Simulation summary

## Nb5Ge (Cmmm, No. 65)
BLYP results
remark: doubtful: it includes the strain energy of another functional's geometry
energy of formation: -0.1 eV/atom

## La2CuAl3 (P3m1)
SG4 results
energy of formation: -0.4 eV/atom